Cu$_4$GaP$_{10}$ (R3m), substitutional Co on the Cu site (6-fold site), 1 out of 8; PET-OMat-S (machine-learned potential); substitution energy E$_{sub}$: 0.35 eV
CaLa3Se4 (Cmmm), P substituting for Se (next to 2 Ca and 4 La), 1 in 16; r2SCAN; substitution energy E$_{sub}$: 0.60 eV
Ce$_2$Br$_5$ (P2$_1$/m); r2SCAN; magnetic moment: 0.43 μB per atom
HfZrO4 (Pc), (010) surface, 5.0 Å film; PBE0@PBE; valence band maximum below the vacuum level: 8.78 eV
ThSb (thorium monoantimonide) (Pm$\bar{3}$m), (110) slab, slab thickness = 8.1 Å; HSE06; computed E$_{gap}$: 0.00 eV
Mg$_4$Pd$_6$BiSb (C2/m); PBEsol; computed E$_{gap}$: 0.00 eV
BaY3Ru (Pmma), (001) surface, 6.6 Å film; PBEsol; workfunction: 2.72 eV
Ti3Ru2 (P4/mmm), (110) surface, 4.3 Å film; HSE06; computed E$_{gap}$: 0.00 eV